cubic nickel disilicide (space group Fm-3m), N at a vacancy trap on the Ni sublattice, N at a site neighboring 3 Si by PBEsol on rescaled r²SCAN geometries (remark: not checked against measurements) -> binding energy of interstitial N to the vacancy (positive if they attract, without zero-point energy) 1.18 eV, binding energy of interstitial N to the vacancy (positive if they attract, with zero-point energy from r2SCAN) 1.19 eV